First-principles data

We ran TASK on r2SCAN+rVV10 geometries on F-doped 2H-MoTe2 (P63/mmc) with 1% of Te sites substituted (2.6×10²⁰ cm⁻³) (bulk van der Waals crystal, ordered neutral dopants, lattice fixed at undoped-host r2SCAN+rVV10 values, m (Cs) site, without spin-orbit coupling) (remark: not checked against measurements; another form is close in energy, and other methods may prefer it) and found that its M_rms·V_cell for dopant scattering of electrons (q = 0.71 Å⁻¹, states 0.00 eV from Ec) is 36 eV Å³.
We ran LAK on r2SCAN geometries on R3m InGaZnO4 with 11.1% of the Ga atoms replaced by La (1.4×10²¹ cm⁻³) (Ga/Zn layer-ordered crystal, periodic neutral dopants, pristine r2SCAN cell, no SOC) (remark: not checked against measurements) and found that its M_rms·V_cell for dopant scattering of electrons (q = 0.73 Å⁻¹, states 1.51 eV from Ec) is 54 eV Å³.
When anatase TiO2 (I41/amd) with Sn on 1.56% of the Ti sites (4.6×10²⁰ cm⁻³) (periodic array of neutral dopants, at the undoped r2SCAN lattice, no spin-orbit coupling) is calculated with TASK on r2SCAN geometries (remark: not checked against measurements), the M_rms·V_cell for dopant scattering of electrons (q = 0.66 Å⁻¹, states 0.12 eV from Ec) is 58 eV Å³.
We ran HSE06 on r2SCAN geometries on manganese-doped SnO2 (space group P42/mnm) with 4.17% of the tin substituted (1.1×10²¹ dopant atoms/cm³) (periodically doped with neutral impurities, r2SCAN cell parameters from before doping, excluding SOC) (remark: not checked against measurements) and found that its M_rms·V_cell for dopant scattering of electrons (q = 0.65 Å⁻¹, states 1.50 eV from Ec) is 93 eV Å³.
We ran LAK on r2SCAN geometries on GaN (P63mc) with Al on 1.39% of the Ga sites (6.1×10²⁰ cm⁻³) (periodic array of neutral dopants, at the undoped r2SCAN lattice, no spin-orbit coupling) (remark: not checked against measurements) and found that its M_rms·V_cell for dopant scattering of electrons (q = 0.40 Å⁻¹, states 0.65 eV from Ec) is 25 eV Å³.
When Se-substituted BAs (F-43m, As-site dopant fraction 3.12%, dopant concentration 1.1×10²¹ cm⁻³) (periodically doped with neutral impurities, r2SCAN cell parameters from before doping, excluding SOC) is calculated with LAK on r2SCAN geometries (remark: not checked against measurements), the M_rms·V_cell for dopant scattering of electrons (q = 0.66 Å⁻¹, states 0.01 eV from Ec) is 4 eV Å³.
When rutile GeO2 (P42/mnm) doped with Ce on 4.17% of the Ge sites (1.5×10²¹ cm⁻³) (periodic array of neutral dopants, undoped r2SCAN lattice, site symmetry mmm, no SOC) is calculated with HSE06 on r2SCAN geometries (remark: not checked against measurements; another form is close in energy, and other methods may prefer it), the M_rms·V_cell for dopant scattering of electrons (q = 0.73 Å⁻¹, states 1.54 eV from Ec) is 2 eV Å³.